[r2SCAN] Li3 Pd1 (Fm-3m): magnetic moment = 0.00 μB per atom
[r2SCAN] O7 Ta2 Ti1 (C2/c): formation energy = -3.14 eV per atom
[r2SCAN+rVV10] K1 O4 Pd1 V1 (P-1): magnetic moment = 0.00 μB per atom
[r2SCAN] CsPt8Si8 (I41/a): formation energy = -0.65 eV per atom
[r2SCAN] Ba1 Bi1 Nb1 Ru2 Zr4 (P4/nmm): magnetic moment = 0.00 μB per atom
[r2SCAN] Eu1 O7 Si2 Zr1(100) slab (C2): ionization energy = 3.02 eV
[r2SCAN] Mg6 N16 Ti9 (P2/m): energy above competing phases = 25 meV/atom
[r2SCAN] Co2 Ir3 (P6_3/mmc): magnetic moment = 0.00 μB per atom
[r2SCAN, averaged at 300 K, over all directions] Ba6In2O9 (I4/m): mean hole mass = 3.21 mₑ
[r2SCAN] NaBiTe2 (Fd-3m): formation energy = -0.65 eV per atom
[r2SCAN] Zr2Fe3Ni (P63/mmc), (11-22) surface: surface energy = 2.27 J/m²
[r2SCAN] La2 Ni1 S2 Sr1 (P-3m1): volume = 26.4 Å³ per atom